{"formula": "Hf3TiN4", "sg": "Pm-3m", "xc": "SCAN", "density of states N(E) averaged over approximately E_F ± 0.4 eV [states/eV per atom]": 0.356}